Computed values

crystal	space group	case	method	remark	result
Hg2PdSb2F18	P-3	-	r2SCAN+rVV10	-	atomic volume 14 Å³/atom
PmCuO2	R-3m	-	r2SCAN	4f moments left out	net magnetic moment μ 0.0 μB per atom
Cs2SrBr4	Cmce	(010) surface	r2SCAN	-	VBM depth below vacuum 6.4 eV
monoclinic CuGa$_3$O$_6$	Cm, No. 8	-	r2SCAN+U	-	maximum local moment m$_{max}$ 1.02 Bohr magnetons; magnetization 0.00 T; energy advantage of parallel spin alignment over the best alternative arrangement -5 meV per magnetic atom
orthorhombic Al$_2$SnO$_4$	Ama2, No. 40	-	r2SCAN	-	formation enthalpy -2.7 eV/atom
orthorhombic Cu$_2$MgGeSe$_4$	Pmn2$_1$, No. 31	-	HSE06	-	calculated smallest direct gap 1.33 eV
orthorhombic Mg$_5$In$_2$	Ibam, No. 72	-	r2SCAN+rVV10	-	net magnetic moment μ 0.0 μB per atom
trigonal AlNbO$_4$	P3$_1$21, No. 152	treated as non-magnetic	r2SCAN	-	density ρ 2.81 g/cc; E$_{coh}$ 6.54 eV/atom
Sc4C3	I-43d	-	r2SCAN	-	high-frequency dielectric constant ε$_∞$ (r2SCAN) 16.50
orthorhombic CaYScO$_4$	Pnma, No. 62	-	r2SCAN	-	atomic volume 13 Å³/atom
monoclinic Cd$_3$Se$_2$S	Cc, No. 9	Na replacing Cd	the study of a defect (r2SCAN+rVV10, against HSE06's band edges, with one trapped carrier's self-interaction removed)	-	energy of formation of the defect with the Fermi energy at the gap centre, in the growth limit that favours it 0.68 eV
tetragonal Mg$_3$Se$_2$S	I$\bar{4}$m2, No. 119	-	DD-r2SCANH with spin-orbit coupling	-	calculated E$_{gap}$ 4.7 eV
trigonal Fr$_2$O (0001)	P$\bar{3}$m1, No. 164	-	HSE06, as a correction to r2SCAN+rVV10	-	ionisation energy (IE) of the most stable crystal face calculated with HSE06 2.54 eV; E$_{vac}$ − E$_C$ (HSE06) 0.91 eV
orthorhombic Ca$_8$As$_2$S$_5$	Cmc2$_1$, No. 36	-	r2SCANh	-	formation enthalpy -2.1 eV/atom
KRhTe	P4/nmm	-	r2SCAN+rVV10	the magnetic order is undecided	maximum local moment m$_{max}$ 0.49 Bohr magnetons; magnetization 0.00 T; absolute value of the spin polarization at E$_F$ 0.00 %; energy advantage of parallel spin alignment over the best alternative arrangement -1 meV per magnetic atom
MgMoN2	P-6m2	temperature: 300	Boltzmann equation in r2SCAN	-	orientation-averaged phonon thermal conductivity at 300 K from r²SCAN Boltzmann transport calculations 51.65 W m⁻¹ K⁻¹; lattice thermal conductivity along the least conductive direction at 300 K (BTE, r2SCAN) 23.29 W m⁻¹ K⁻¹; r2SCAN Boltzmann-transport lattice thermal conductivity anisotropy (highest/lowest direction) at 300 K 2.83; average phonon linewidth-to-frequency ratio at 300 K from the Boltzmann transport equation with r2SCAN 0.44 %; r2SCAN BTE coherent share of κ$_{lat}$ at 300 K 0.62 %
trigonal CsY$_2$Te$_3$	P$\bar{3}$m1, No. 164	-	r2SCAN+rVV10	-	atomic volume 35 Å³/atom
Na3Ga3SiSe8	P-1	-	r2SCAN+rVV10	-	bulk modulus B$_0$ 26 GPa
tetragonal KZrBi	I4/mmm, No. 139	face: (0 0 1)	r2SCAN+rVV10, with faces that a learned potential relaxed and DFT didn't	-	5 nm particle formation energy from slabs optimized with a machine learning potential rather than DFT -0.279 eV/atom
hexagonal NbSbS$_2$	P$\bar{6}$m2, No. 187	-	r2SCAN+rVV10	-	atomic volume 21 Å³/atom
monoclinic Cu$_2$Al$_2$TeSe$_3$	C2, No. 5	-	HSE06	-	net magnetic moment μ 0.0 μB per atom
InSb3Se6	P21/m	-	r2SCAN+rVV10	-	formation enthalpy -0.4 eV/atom
cubic Rb$_3$SbTe$_3$	P2$_1$3, No. 198	-	HSE06	-	calculated smallest direct gap 2.44 eV
trigonal KMgSnSbO$_6$	P$\bar{3}$, No. 147	-	r2SCAN+rVV10	-	net magnetic moment μ 0.0 μB per atom